{"compound": "WCo₂Ni", "space_group": "I4/mmm, tetragonal", "method": "r2SCAN", "bulk elastic modulus [GPa]": 217}
{"compound": "Ti₂NbNi", "space_group": "P4/mmm, tetragonal", "method": "r2SCAN", "mean Bader atomic volume of titanium [Å^3]": 11.3, "mean Bader atomic volume of niobium [Å^3]": 20.8, "mean Bader atomic volume of nickel [Å^3]": 18.0}
{"compound": "CaPtAl", "space_group": "Pbcm, orthorhombic", "method": "r2SCAN", "elastic stiffness C44 [GPa]": 66.2, "elastic stiffness C55 [GPa]": 32.7, "elastic stiffness C66 [GPa]": 23.2}
{"compound": "ZrRuRhGa", "space_group": "F-43m, cubic", "method": "r2SCAN", "bulk elastic modulus [GPa]": 206}
{"compound": "Mg₃Ag₃Zn₂", "space_group": "Immm, orthorhombic", "method": "r2SCAN", "Ag–Zn nearest-neighbor distance [Å]": 2.68, "Mg–Ag nearest-neighbor distance [Å]": 2.81}
{"compound": "YCuO3", "space_group": "Pbcm", "method": "r2SCAN shifted to the HSE06 gap", "static index of refraction (electronic only)": 2.37, "high-frequency dielectric constant": 5.62, "real part of the complex refractive index at 589 nm": 2.61, "static electronic birefringence": 0.445, "birefringence (λ = 589 nm)": 0.617, "direct-transition absorption onset at α = 1 × 10⁴ cm⁻¹ [eV]": 2.86}
{"compound": "CaLa₄N₄", "space_group": "I4/m, tetragonal", "method": "r2SCAN", "interband imaginary permittivity ε″ at 0.5 eV": 11, "interband imaginary permittivity ε″ at 0.75 eV": 7.8, "interband imaginary permittivity ε″ at 1 eV": 3.6, "interband imaginary permittivity ε″ at 1.25 eV": 3.6, "interband imaginary permittivity ε″ at 1.5 eV": 3.5, "interband imaginary permittivity ε″ at 2 eV": 2.2}
{"compound": "TiO₂", "space_group": "I4/mmm, tetragonal", "method": "r2SCAN", "n-type DOS effective mass [m_e]": 0.75, "CB effective density of states at 300 K [per cm³]": 1.6e+19, "energy separation between the two lowest conduction bands [eV]": 1.19, "effective mass (holes) [m_e]": 1.3, "valence-band density-of-states effective mass [m_e]": 1.6, "NV (300 K) [per cm³]": 4.9e+19, "measured": "TiO2 (anatase, I41/amd): hole mass 0.8 m_e (298 K)"}